With r2SCAN+rVV10, we obtain for a short-circuited TaN(111)/Al0.86B0.14N(0001)/TaN(111) capacitor with a wurtzite film and Ta-terminated electrodes (8 cation planes thick, ordered alloy with zigzag chains of the rarer cation, rock-salt TaN strained to fit the film, single domain, at the interface that the polarization points away from) (remark: not checked against measurements; an interface reacted) an areal density of N(film)–Ta(electrode) contacts of 21.5 per nm², a minimum distance between N in the film and Ta in the electrode of 2.11 Å, an average N(film)–Ta(electrode) bond length of 2.37 Å, an areal density of Al(film)–Ta(electrode) contacts of 25.1 per nm², a minimum distance between Al in the film and Ta in the electrode of 2.69 Å and an average Al(film)–Ta(electrode) bond length of 3.02 Å.